[EAM (force field)] Ti1 W1 (space group No. 221): V/N = 17 Å³ per atom
[r2SCAN+rVV10] GeSb2Se4, sheet, two layers, parallel, Se over a deeper Se: binding energy per unit area between the two layers = 0.312 J/m2
[SCAN+rVV10] In4 La1 Rh2 Y1 (space group No. 38), 1/1 superlattice: D(E) averaged from about 0.4 eV below to about 0.4 eV above E_F = 0.469 states/eV per atom
[DFT (LDA)] Al1 Cd1 Fe6 (space group No. 200), 1/1 superlattice: D(E) averaged from about 0.4 eV below to about 0.4 eV above E_F = 0.835 states/eV per atom, spin polarisation in the vicinity of the Fermi level = -6.10 %, maximum site-projected spin moment = 2.134 μ_B
[HISS] Cl4 Li2 Mn1 (space group No. 65): net magnetization = 0.7 μB/atom
[PBEsol+D3] K2 Na2 Po1 Te1 (space group No. 99), 1/1 superlattice: V/N = 34 Å³ per atom
[DFT-PBEsol] GaInO2 (space group R-3m): D(E) averaged from about 0.4 eV below to about 0.4 eV above E_F = 0.135 states/eV per atom
[MACE-MPA-0 (machine-learned potential)] Pb1 Pd1 Pt1 Yb1 (space group No. 123), 1/1 superlattice: enthalpy of formation = -0.5 eV atom⁻¹